Formula & Symmetry & System & Method & Remark & Result \\
\hline
the reaction Ir(acac)(CO)2* + O* → Ir(CO)2* + CH3C(O)2CHC(CH3)O* on Ir(111) precovered with 7.4 O per nm² & - & 1.61 nm² cell, acac: acetylacetonate & harmonic transition-state theory on r2SCAN+rVV10//rev-vdW-DF2 & the same calculation in rev-vdW-DF2 missed its lab check on clean surfaces' barriers; the barrier may be far too high, as the path may not begin at the reactant's lowest pose; the barrier may be too low, as DFT didn't follow the whole path; DFT didn't follow the whole path; may be too fast, as any rise to the separated fragments isn't counted & log10 of the forward reaction rate per site in s⁻¹ at unit coverages and 200 °C -17.2; log10 of the forward reaction rate per site in s⁻¹ at unit coverages and 300 °C -12.1; log10 of the forward reaction rate per site in s⁻¹ at unit coverages and 400 °C -8.4 \\
3C-SiC & F$\bar{4}$3m & Ru-for-Si substitution, spin magnetic moments of 1 and 0 μB in charge states +1 and 0, respectively & HSE06 + one-dimensional multiphonon theory & other routes probably dominate; such values missed their lab check badly, and real capture can be far faster & direct MPE hole capture cross section at room temperature (initial charge 0) 3.1e-23 cm²; direct MPE hole capture cross section at 150 K (initial charge 0) 3.8e-23 cm²; direct MPE hole capture cross section at 450 K (initial charge 0) 3.4e-23 cm²; hole capture coefficient C$_p$ at room temperature by direct multiphonon capture, initial charge state 0 2.7e-16 cm³/s; local Arrhenius activation energy of the cross-section for capturing a hole at charge 0, near 300 K 0.00 eV \\
vacuum-separated Hf$_{0.5}$Zr$_{0.5}$O$_2$ (001) slab containing 4 cation planes and constructed from the tetragonal structure (space group P42/nmc) & - & indices based on a 3.6 × 3.6 × 5.2 Å unit cell, layered Hf/Zr ordering, 2 adsorbed H$_2$O per face, 26 Å² surface cell & LDA on r2SCAN+rVV10 geometries & the same calculation in r2SCAN+rVV10 missed its lab check; the bare film is only metastable; it may have no barrier to the lower form; only metastable & adsorption energy per H$_2$O relative to the bare film (negative if favorable) -1.774 eV \\
tetragonal (P42/nmc) HfO2 with Sc on 3.12% of the cation sites and P on 3.12% of the cation sites & - & stress-free, one quasi-random Hf30ScPO64 cell & r2SCAN+rVV10 & this method missed its lab check; the cell is held, and may deform if free; linear only in small fields & mean static k value at fixed strain 44.7; smallest principal static relative permittivity, strain-clamped 21.0; ε$_2$^S (static, ε$_1$^S ≤ ε$_2$^S ≤ ε$_3$^S, principal values) 53.9; maximum principal value of the clamped static dielectric tensor (constant strain) 59.3 \\
amorphous In-Ga-Zn oxide (In:Ga:Zn = 2:1:1) & - & O atom (neighbours In at 2.07 Å (which has 7 O), In at 2.11 Å (5 O), In at 2.11 Å (5 O); 2.39 Å from the defect) at an O vacancy holding one H (charge -1; as H on metal; the missing O was bonded to 1 In, 2 Ga and 1 Zn; nearest metals Ga at 1.6 Å, Ga at 1.6 Å, Zn at 2.1 Å, In at 2.1 Å and In at 3.7 Å) & HSE06 ΔSCF on r2SCAN geometries & not checked against measurements; a learned potential made the glass; it may ionize in a larger cell; metals trap two of the electrons, and in HSE06 such forms are almost never as stable as charge +1; without the cell's charged background, about 0.2 eV higher per unit of positive charge & E$_B$(O 1s) − ⟨E$_B$(O 1s, defect-free film)⟩ -0.36 eV \\
hydroxylated ($\bar{1}$11) surface of monoclinic HfO$_2$ with 2.3 terminal and 2.3 bridging OH groups per nm² & - & C atom (in C9H17HfN2O3; bonded to H, 2 C and Hf; C-C 1.38 to 1.42 Å, C-Hf 2.52 Å) of the adsorbed product of the step O-Hf(C5H5)(NMe2)2* + O3 → O-Hf(NMe2)2(C5H5O3)* (earlier: HfCp(NMe2)3 binds at O-H and loses NMe2 as HNMe2), adsorbed at an areal density of 0.76/nm² & r2SCAN ΔSCF on r2SCAN+rVV10 geometries & not checked against measurements; the product may have lower forms & C 1s core-level shift with respect to C bound to H, 2 C and Hf in gas-phase CpHf(NMe2)3 0.10 eV \\
zinc-blende BN & - & complex formed by a C-for-B substitution and a C-for-B substitution, charge +1, spin 1/2, about Cs symmetry, nucleus: B with 4 N at 1.55 to 1.60 Å, 2.56 Å from the atom with the most spin, mean of 2 alike & PBEsol on HSE06 geometries & - & isotropic ¹¹B hyperfine coupling constant 4.77 MHz; ¹¹B anisotropic hyperfine constant b (A∥ = a + 2b) 1.12 MHz; ¹¹B quadrupolar coupling constant C$_Q$ 0.50 MHz; spin density integrated over the atom's Voronoi cell 0.010 electrons \\
α-cristobalite SiO2(101) with 4.9 single silanols per nm² & - & band of the O-H stretch of weakly hydrogen-bonded OH bonded to Si (the higher in wavenumber of 2 such; 4 modes per cell) at the reacting site after the step O-MoOCl3* + H2O → O-MoOCl2(OH)* + HCl (earlier: MoOCl4 binds at O-H and loses Cl as HCl), 1.6 nm² cell & GGA-PBEsol & not checked against measurements; the product may have lower forms; rough, from few k-points & absolute IR intensity A per cell (E ∥ surface, both directions summed) 1800 km/mol \\
HO$_2$⁻ attack on the Ta-N bond of TaO(OH)$_2$-NHTaO(OH)$_2$ in water, with the O-O bond of HO$_2$⁻ kept intact (cluster model of an oxidised Ta nitride surface) & - & plus 3 explicit H2O, etchant conc. 1 M, route beginning with attachment of the incoming group to the metal & r2SCAN-D4/SMD//B3LYP-D4 & this method missed its lab check; in ωB97M-V/SMD it lies below a neighboring minimum, so is no barrier from that side; includes the metal's uptake of water; the metal may hold too few waters; forms with a further bridge, which can be much lower, were left out & Gibbs free energy change at 25 °C from the isolated reactants to the third transition state (transfer of hydrogen) -197.6 kJ mol⁻¹ \\
single Si vacancy in the near-interface region of SiO$_2$ on (111)-oriented Si & - & 0.7 Å into the Si from interface 2, at a site bonded to 1 O + 3 Si, Fermi level at the VBM of Si, against Si & HSE & one site in one model; not converged with the cell's size; not checked against measurements & defect formation energy E$_f$ for q = 0 3.48 eV \\
non-crystalline In–Ga–Zn oxide with [In]:[Ga]:[Zn] = 2:3:1 & - & O atom (of a hydroxyl; neighbours Ga at 1.91 Å (which has 4 O), In at 2.25 Å (5 O), Zn at 2.45 Å (5 O); H at 0.982 Å; 0.98 Å from the defect) at interstitial H (charge +1; as a hydroxyl; nearest metals Ga at 2.5 Å, In at 2.7 Å, In at 2.9 Å, Zn at 3.1 Å and Ga at 3.1 Å), 1 eV broadening applied, energy calibrant: measured ZnO peak & LAK with a full core hole on r2SCAN geometries & not checked against measurements; a learned potential made the glass & O K-edge peak absorption cross section (single peak) 1.49 Mb \\
cubic In$_2$O$_3$ & - & complex formed by a C-for-O substitution and a F-for-O substitution, charge +1, C1 symmetry, local vibrational mode: the 2nd highest of 3 & r²SCAN & its lab check passed, but had no case like this; may lie within the host's longitudinal optical band & change in harmonic wavenumber when the defect's carbon-12 atom is replaced by carbon-13 -8.0 cm⁻¹ \\